DFT results

compound & symmetry & case & functional & remark & net spin moment [Bohr magnetons per atom] \\
\hline
MnAlSi(001) surface & P4/nmm, No. 129 & 11.4 Å thick & MS-B86bl & - & 0.7 \\
CoPt$_2$Cu$_2$(11$\bar{2}$0) surface & R3m, No. 160 & 8.0 Å thick & DFT-PBEsol & - & 0.5 \\
TiMnIrZn & - & film, in (110) orientation,, ≈8 Å thick, Ti → Ta substitution at the outermost Ti sites & DFT-PBEsol & - & 0.5 \\
TiMnRuAl & F-43m & - & WC & - & 0.5 \\
Li$_3$SmBi$_2$(10$\bar{1}$0) surface & P$\bar{3}$m1, No. 164 & 4.1 Å thick & PBEsol+SOC & - & 0.9 \\
K$_4$NiO$_4$ & C2/m, No. 12 & - & DFT (LDA) & - & 0.2 \\
TaMn$_2$Fe$_2$Cd & C2, No. 5 & - & AM05 & - & 0.8 \\
CrB-type MnB(001) surface & - & 17.6 Å thick & HSEsol & - & 1.3 \\
V2Mn3Al & P4/mmm & - & DFT-PBEsol & - & 0.3 \\
Ti$_8$Co$_7$Ir & I4/mmm, No. 139 & - & DFT-HSE06 & - & 0.4 \\
ClMoO5PRb (100) surface & P4/nmm & 6.5 Å slab & DFT-PBEsol & - & 0.1 \\
Eu2Ir3Pt & R-3m & - & DFT-PBEsol & - & 2.2 \\
K$_2$NiO$_2$ & - & film, in (110) orientation,, roughly 11 angstroms thick & N12-SX & - & 0.4 \\
Mn$_3$IrRhSe$_8$ & Cm, No. 8 & - & HISS & not the ground state & 0.8 \\
(0 0 1) K2IrCl2Br4 surface & #12 & 17.5 Å slab & DFT-HSE06 & - & 0.1 \\
B2Ir2Tb & Fddd & - & DFT-HSE06 & - & 1.2 \\